Calculated properties

Q: What does a mean-field microkinetic model on rev-vdW-DF2 (worse than guessing on published processes) give for the ABC-type Ti(C6H6)2/SiCl4/H2 thermal ALD process for TiSi on Si-terminated TiSi(210) (axes b < c < a) (doses: 10 Pa for 2 s then 100 Pa for 10 s then 100 Pa for 10 s, with 5 s purges) (remark: this model missed its lab check; the model has no sink for the precursor's carbon, so any that stays limits growth; some by-products' volatility is assumed; no growth of TiSi, with solid TiC favoured; that may be false, as this functional puts deposition too far uphill)?
A: The net growth per cycle of silicon at a deposition temperature of 100 °C is 0.00 atoms/nm² and the net growth per cycle of titanium at a deposition temperature of 100 °C is 0.00 atoms/nm².

Task: estimate the result of a mean-field microkinetic model on r²SCAN+rVV10//rev-vdW-DF2 (worse than guessing on published processes) for thermal ALD of TiSi2 on Si/Ti-terminated C54-TiSi2(131) (axes a < b < c) from Ti(CH3)2Cp2, then Si2H6 (doses: 10 Pa for 2 s then 100 Pa for 10 s, with 5 s purges) (remark: this model missed its lab check; the model has no sink for the precursor's carbon, so any that stays limits growth; saturation is unsure, as dense layers rebuild the surface; no growth of TiSi2, with solid SiC favoured; that may be false, as this functional puts deposition too far uphill).
Answer: net growth per cycle of silicon at a deposition temperature of 100 °C 0.00 atoms/nm² and net growth per cycle of titanium at a deposition temperature of 100 °C 0.00 atoms/nm²

Task: estimate the result of a mean-field microkinetic model on r²SCAN+rVV10//rev-vdW-DF2 (worse than guessing on published processes) for ZrSi2 thermal ALD on ZrSi2(021), Si-terminated (axes c < a < b), dosing ZrCl4, then SiHCl3, then H2 (doses: 10 Pa for 2 s then 100 Pa for 10 s then 100 Pa for 10 s, with 5 s purges) (remark: this model missed its lab check; some by-products' volatility is assumed; saturation is unsure, as dense layers rebuild the surface; etching; that may be false, as this functional puts deposition too far uphill).
Answer: net growth per cycle of silicon at a deposition temperature of 400 °C -1.5 atoms/nm² and net growth per cycle of zirconium at a deposition temperature of 400 °C -0.76 atoms/nm²